Computed values

Pb16PdZr3Ti12O48 [P4mm] by HSEsol => calculated band gap Eg 2.18 eV
NaInGe2 [C222_1] by HSE06 with spin-orbit coupling => calculated band gap Eg 0.58 eV
NaGdCd10O8S4 [P1] by HSE06 => calculated band gap Eg 1.56 eV
InNbO3 [R3m] by HSE06 => calculated band gap Eg 1.15 eV
Gd3ZnO [Pm-3m] by r²SCAN+rVV10 => calculated band gap Eg 0.00 eV
HfZr2S6 [P-31m] by r²SCAN+rVV10 => calculated band gap Eg 1.20 eV
BiSbO4 [P-1] by HSE06 => calculated band gap Eg 3.45 eV
Mg9Ni6Ga4O21 [P1] by HSE06 => calculated band gap Eg 4.69 eV
B2ONF [Cmcm] by DD-r²SCANH => calculated band gap Eg 9.04 eV
AgCu2AsS4 [I-4] by HSE06 => calculated band gap Eg 1.22 eV
MgMoB4 [Cmcm] by r2SCAN => calculated band gap Eg 0.00 eV
K7AgBiTa7O24 [R3m] by r²SCANh => calculated band gap Eg 2.35 eV
KIn6SbAs4Te2 [P-4m2] by HSE06 => calculated band gap Eg 0.50 eV
ScB3C3 [R-3c] by HSE06 => calculated band gap Eg 0.00 eV
DyZnAsO [R-3m] by DD-r²SCANH (remark: 4f levels left out) => calculated band gap Eg 1.54 eV
β-Sr2SiO4 [P21/c] by HSE06 => calculated band gap Eg 6.31 eV